Calculated properties

r2SCAN+rVV10 gives Li4MgSiTe4I2 (C222) a K_0 of 25 GPa. r2SCAN predicts that Cu2SnP (R-3m) has a cell volume per atom of 17.4 Å³ per atom.